According to a hydrogen-like model (on r2SCAN's band mass), interstitial Cu in Ag3Sn2Ge3P6 (space group I-43m) (remark: a hydrogen-like estimate) has a defect's donor level, below the conduction-band bottom of 0.01 eV and a defect's deepest level, from the nearer band edge of 0.01 eV.
According to r2SCAN meta-GGA, rhombohedral Ba2SrUO6 (space group R-3, #148) has an electronic permittivity by r2SCAN of 3.90.